| Crystal | Symmetry | Method | States at the Fermi level [per eV per atom] |
|---|---|---|---|
| Cu5Pd5Sr2 | Pmmm, no. 47 | r2SCAN | 0.24 |
| SnNi9Ge2 | P4/mmm, no. 123 | r2SCAN | 0.45 |
| AlPtMgLa | Amm2, no. 38 | r2SCAN | 0.52 |
| SnScH | P-6m2, no. 187 | r2SCAN | 0.22 |